| crystal | case | method | remark | ground-state spin multiplicity |
|---|---|---|---|---|
| gaseous RuO(OOH)F3 | - | ωB97M-V//ωB97X-D3(BJ) | - | 1 |
| gaseous MoH4 | - | ωB97M-V//ωB97X-D3(BJ) | - | 3 |
| gaseous W(OH)3Br2 | - | ωB97M-V//ωB97X-D3(BJ) | - | 2 |
| gaseous CoCp(CO)(py)⁺ | cation of: carbonyl(cyclopentadienyl)(pyridine)cobalt | ωB97M-V//ωB97X-D3(BJ) | - | 2 |
| gaseous Ni(EtCp)(SiH3) | - | ωB97M-V//ωB97X-D3(BJ) | - | 3 |
| gaseous MoCl4(thf)2 | name: tetrachlorobis(tetrahydrofuran)molybdenum | ωB97M-V//ωB97X-D3(BJ) | - | 3 |
| gaseous Ru(CO)(tBu-dad) | name: carbonyl(1,4-di-tert-butyl-1,4-diazabutadiene)ruthenium | ωB97M-V//ωB97X-D3(BJ) | a ground state's spin is unsure | 1 |
| gaseous HfCl2(NH3)⁻ | in loosely held pieces, anion of: amminedichlorohafnium | ωB97M-V//ωB97X-D3(BJ) | - | 2 |
| gaseous Ir(CH3CH2O)F5 | - | ωB97M-V//ωB97X-D3(BJ) | - | 4 |
| gaseous Ru((CH3)3CNH)F4 | - | ωB97M-V//ωB97X-D3(BJ) | - | 2 |
| gaseous NbH(CO)4 | - | ωB97M-V//ωB97X-D3(BJ) | - | 1 |
| gaseous W(CH3)Br4 | - | ωB97M-V//ωB97X-D3(BJ) | - | 2 |
| gaseous Re(OOH)Cl4 | - | ωB97M-V//ωB97X-D3(BJ) | - | 3 |
| gaseous Ir(iPr-amd)(C2H4)⁺ | cation of: (N,N'-diisopropylacetamidinato)(ethylene)iridium | ωB97M-V//ωB97X-D3(BJ) | - | 2 |
| gaseous CoCp(C2Me2)⁺ | cation of: (2-butyne)(cyclopentadienyl)cobalt | ωB97M-V//ωB97X-D3(BJ) | - | 4 |
| gaseous MoH2(EtCp)I | - | ωB97M-V//ωB97X-D3(BJ) | - | 1 |